First-principles data

Within r2SCAN meta-GGA, orthorhombic BaCu2Se2 (#70) is found to have an electron mass (along c) of 0.17 m_e, an electron mass (along a) of 0.21 m_e and an electron mass (along b) of 0.24 m_e.

rhombohedral SrNi2Zn (#166) was studied in r2SCAN meta-GGA, where its electrons per atom (filled shells, Ni 3d) equals 9.1, its band centre from the Fermi level (filled shells, Ni 3d) equals -1.59 eV, its electrons per atom (filled shells, Zn 3d) equals 10 and its band centre from the Fermi level (filled shells, Zn 3d) equals -7.21 eV.

Pb2SnAs2S6 (P-3) was studied in r2SCAN + SOC, where its valence spin splitting equals 0.00 meV, its valence spin splitting coefficient α equals 0.00 eV Å, its conduction spin splitting equals 0.00 meV and its conduction spin splitting coefficient α equals 0.00 eV Å.

KCdP (P4/nmm) was studied in r2SCAN+rVV10, where its electron effective mass equals 0.16 electron masses.

tetragonal U2RuC2 (#139) was studied in r2SCAN meta-GGA, where its interband ε2 (0.5 eV) equals 82, its interband ε2 (0.75 eV) equals 43, its interband ε2 (1 eV) equals 31, its interband ε2 (1.25 eV) equals 33, its interband ε2 (1.5 eV) equals 32 and its interband ε2 (2 eV) equals 21.

Within r2SCAN meta-GGA, orthorhombic Mg6PtSn2 (#71) (remark: metallic, and in good metals electrons carry most of the heat) is found to have a bulk over shear modulus of 2.64, a longitudinal sound speed of 4.14 km/s, a transverse sound speed of 2.08 km/s, a mean sound speed of 2.33 km/s, a Debye temperature of 241 K and a minimum lattice thermal conductivity of 0.55 W/(m K).

Within r2SCAN meta-GGA, Hf2RhIr (Pmmn) is found to have a mean Bader basin volume (Hf) of 12.9 Å³, a mean Bader basin volume (Rh) of 19.9 Å³ and a mean Bader basin volume (Ir) of 23.7 Å³.

cubic Ba2BiZnO6 (#225) was studied in r2SCAN meta-GGA, where its elastic constant (C11) equals 144 GPa, its elastic constant (C12) equals 91.9 GPa and its elastic constant (C44) equals 58.6 GPa.

trigonal CsRbB2Cl8 (#147) was studied in r2SCAN+rVV10 shifted to the HSE06 gap, where its onset of direct absorption at 1 per μm equals 7.62 eV, its calculated onset above band gap equals 0.35 eV, its onset of direct absorption at 10 per μm equals 7.78 eV, its direct absorption at 589 nm equals 0.00 per μm and its efficiency of an ideal solar cell 0.5 μm thick by direct absorption equals 0.0 %.

Within r2SCAN meta-GGA, La2ScGe2 (P4/mbm) is found to have a states at the Fermi level per eV per atom of its element (La 5d) of 0.59, a states at the Fermi level per eV per atom of its element (La 4f) of 0.056, a states at the Fermi level per eV per atom of its element (Sc 3d) of 0.89, a states at the Fermi level per eV per atom of its element (Ge 4s) of 0.009 and a states at the Fermi level per eV per atom of its element (Ge 4p) of 0.17.

Within r2SCAN+U, CuCr2PuO8 (Cmmm) is found to have a site moments (Cu) of -0.85 μB, a site moments (Cr) of 1.96 μB and a site moments (Pu) of 2.50 μB.

Within r2SCAN meta-GGA, orthorhombic BaInF5 (#19) is found to have an electrons per atom (filled shells, F 2p) of 5.7 and a band centre from the valence band top (filled shells, F 2p) of -1.27 eV.

Within r2SCAN meta-GGA, tetragonal LaAu2GaGe (#129) is found to have an interband ε2 (3 eV) of 12 and an interband ε2 (5 eV) of 7.5.

Within r2SCAN meta-GGA, tetragonal Mn5NiRh4 (#123) is found to have a reflectance (450 nm) of 43 %, a reflectance (550 nm) of 53 %, a reflectance (633 nm) of 60 % and a reflectance (650 nm) of 61 %.

Within r2SCAN meta-GGA, La4Ni3Au (Pmm2) is found to have an elastic constant (C11) of 81.6 GPa, an elastic constant (C12) of 47.2 GPa, an elastic constant (C13) of 54.9 GPa, an elastic constant (C22) of 83.1 GPa, an elastic constant (C23) of 56.2 GPa and an elastic constant (C33) of 73.2 GPa.

tetragonal Cs2PbCdO4 (#82) was studied in HSE06 hybrid DFT, where its calculated least direct gap equals 2.33 eV, its calculated band gap with spin-orbit coupling equals 2.35 eV and its calculated least direct gap with spin-orbit coupling equals 2.35 eV.